Compound, System, Method, Remark, Result
a-In–Ga–Zn–O with cation ratio In:Ga:Zn = 2:1:1, "Ga atom (with a share of the trapped electrons; neighbours O at 1.85, 1.87 and 1.96 Å; nearest metal In at 2.74 Å; 3.33 Å from the defect) at interstitial H (charge -1; as a hydroxyl; nearest metals In at 2.5 Å, In at 2.7 Å, Zn at 2.7 Å, In at 2.8 Å and Ga at 3.0 Å)", DFT-r2SCAN, "a learned potential made the glass; metals trap two of the electrons, and in HSE06 such forms are almost never as stable as charge +1; includes a lasting rearrangement of the glass", increase in s-electron count within the atomic sphere relative to the same atom without the defect 0.06
Si(110) surface with Cl termination, "reaction SiH3(g) + Cl* → SiH3Cl(g) (abstraction by a radical) at a surface Si atom, cell cross-section 1.25 nm² parallel to the surface", HSE06-D3(BJ)//r2SCAN+rVV10, r2SCAN+rVV10 missed its lab check on barriers; a barrierless path may exist; includes the strain of a crowded layer, "surface reaction barrier from the adsorbed reactant, E_act 0.12 eV; transition-state energy relative to the separated reactants -0.08 eV; reverse barrier height with respect to the products in their adsorbed state 1.31 eV; energetic span of the reaction path, desorption included (largest rise from any state to a later one) 0.36 eV"
a-InZnO (In:Zn = 1:1), "H atom (of a hydroxyl; nearest O at 1.040 and 1.45 Å; its O has In at 2.12 Å (which has 5 O), In at 2.16 Å (5 O), Zn at 2.46 Å (5 O)) at interstitial H (charge +1; as a hydroxyl; nearest metals Zn at 2.4 Å, In at 2.5 Å, Zn at 2.6 Å, In at 2.7 Å and Zn at 2.7 Å)", HSE06 on r2SCAN geometries, "such values missed their lab check, which had only other elements; a learned potential made the glass; includes a lasting rearrangement of the glass", C_Q (e²qQ/h) of ²H 0.117 MHz; electric field gradient asymmetry parameter 0.12
"PH3 on a (2×2)-O overlayer at hcp hollows on Ru(0001), θ_O = 1/4 ML", "intact molecule, surface coverage 0.99 nm^-2", r2SCAN+rVV10, "at best metastable, as a reacted form is lower in r2SCAN+rVV10", "shortest interfacial P-Ru bond, adsorbate P to substrate Ru 2.31 Å; largest adsorption-induced change in P-H bond length -0.007 Å"